Crystal & Space group & Case & Theory & Remark & Result \\
\hline
La$_{2}$Zn$_{3}$Ge$_{6}$ & Cmcm & r2SCAN-relaxed structure, c < a < b & PBEsol & - & mean Fermi velocity 5.04 ×10⁵ m/s \\
clean ruthenium (0001) surface & - & reaction HfCl4 → HfCl3* + Cl* at a full inhibitor layer of methanesulfonic acid (bound by MeSO3H → CH3SO3* + ½ H2; 5.7 per nm²), less one molecule per cell,, 1.57 nm² slab cell, gas phase at 10 Pa & transition-state theory on optB88-vdW//r2SCAN+rVV10 & not checked against measurements; a lower path may exist; a product has no bond to the surface, and might desorb; from a constrained structure, not a true saddle; includes a rearrangement of the surface; the inhibitors move aside, over an unknown barrier; the product can fall back, so it assumes a further step that takes 1 s; the top may be a constrained point on the way into the layer; with estimated vibrations & log10 of the net rate per site in s⁻¹, ignoring competing reactions (150 °C) -4.1; log10 of the net rate per site in s⁻¹, ignoring competing reactions (250 °C) -3.1; log10 of the net rate per site in s⁻¹, ignoring competing reactions (350 °C) -2.9 \\
a bilayer of MoSSe (Se-Mo-S from the bottom) on MoSe2 in AbA CaC stacking & - & sites lettered from the bottom, anions in capitals, strained to a common lattice & rev-vdW-DF2 with spin-orbit coupling & not checked against measurements & valence band maximum relative to the vacuum above (at Γ) -6.029 eV; share of the valence band maximum on layer 1 from the bottom 28 %; share of the valence band maximum on layer 2 from the bottom 72 %; conduction band minimum relative to the vacuum above (at 0.55 of the way from Γ to K) -4.836 eV; share of the conduction band minimum on layer 1 from the bottom 57 %; share of the conduction band minimum on layer 2 from the bottom 42 % \\
Si at the Σ5 (001) twist grain boundary in fcc Rh & - & one solute atom per 0.72 nm² & r2SCAN & only its sign was checked against measurements & Rice-Wang change in the work of separation per solute atom (negative if embrittling) (solute left where the cleavage finds it) 0.03 eV; change in the work of separation per area (solute left where the cleavage finds it) 0.01 J/m² \\
gas-phase dissociation La(OMe)2 → La(OMe) + OCH3 & - & - & r2SCAN-D4//ωB97X-D3(BJ) & not checked against measurements & bond dissociation energy at 0 K 4.50 eV \\
a-SiO$_{2}$ (4.1 OH/nm²) & - & reaction [C4H10O2Si]H* + MoCl5 → [C4H10O2Si]MoCl4* + HCl at a full inhibitor layer of butyltrihydroxysilane (bound by Si(nBu)(OH)3 + H* → SiC4H11O2* + H2O; 2.8 per nm²), surface cell area 1.45 nm² & rev-vdW-DF2//r2SCAN+rVV10 & not checked against measurements; one patch of a glass that a learned potential made; the separated products may be too high; the slab has a lower form & reaction energy (from the separated reactants to the separated products) -0.09 eV \\
gas-phase reaction AlF3(NHMe2) → AlF3 + HNMe2 & - & - & a collision-limit estimate on ωB97M(2)//PBE0-D3(BJ) & not checked against measurements & log10 of an upper bound on the high-pressure rate constant in s⁻¹ (200 °C) -2.5; log10 of an upper bound on the high-pressure rate constant in s⁻¹ (300 °C) 1.1; log10 of an upper bound on the high-pressure rate constant in s⁻¹ (400 °C) 3.6 \\
amorphous Ga-Zn-O with Ga:Zn = 1:1 & - & O vacancy (charge +1; the missing O was bonded to 1 Ga and 2 Zn; nearest metals Ga at 1.8 Å, Zn at 2.1 Å, Zn at 2.2 Å, Ga at 2.9 Å and Ga at 3.3 Å) & LAK on r2SCAN geometries & not checked against measurements; a learned potential made the glass; this form is never the stable one in HSE06 & standard deviation of the whole ESR pattern from In, Ga and H hyperfine splittings 43.8 mT; standard deviation of the whole ESR pattern from In, Ga and H hyperfine splittings (without the nucleus that adds most) 4.1 mT; participation ratio of the spin (as a share of a cell of about 160 atoms) 0.051 \\
SiHMe3 adsorbed on bare monoclinic HfO2(-111) & - & undissociated, 0.76 molecules/nm² & ωB97M-V//r2SCAN+rVV10 & not checked against measurements & adsorption energy (negative if bound) -0.96 eV \\
a-InGaZnO (In:Ga:Zn = 1:1:4) & - & O atom (bonded to 1 In, 1 Ga and 2 Zn; 3.66 Å from the defect) at interstitial H (charge -1; as a hydroxyl; nearest metals Ga at 2.5 Å, Zn at 2.7 Å, In at 2.8 Å, Ga at 3.4 Å and Zn at 3.6 Å) & LAK on r2SCAN geometries & such values missed their lab check; a learned potential made the glass; metals trap two of the electrons, and in HSE06 such forms are almost never as stable as charge +1; includes a lasting rearrangement of the glass & quadrupole coupling C_Q of ¹⁷O -2.50 MHz \\
bare Pt(111) & - & reaction Ru(tmm)(CO)3 → Ru(tmm)(CO)2* + CO* (Ru(tmm)(CO)3 = tricarbonyl(trimethylenemethane)ruthenium) at a full inhibitor layer of ethanol (bound by EtOH → C2H5O* + ½ H2; 4.2 per nm²), 1.67 nm² cell, gas at 10 Pa & transition-state theory on rev-vdW-DF2//r2SCAN+rVV10 & not checked against measurements; from a constrained structure, not a true saddle; the reference layer relaxed to a lower form; the top may be a constrained point on the way into the layer; with estimated vibrations & log10 of the net rate per site in s⁻¹, ignoring competing reactions (150 °C) -25.1; log10 of the net rate per site in s⁻¹, ignoring competing reactions (250 °C) -20.7; log10 of the net rate per site in s⁻¹, ignoring competing reactions (350 °C) -17.7 \\
wolfram & Im$\bar{3}$m & Cu dissolved & PBEsol on r2SCAN geometries & the same calculation in r2SCAN missed its lab check on differences between solutes & equilibrium activation energy of diffusion by vacancies, from its most stable site 4.99 eV \\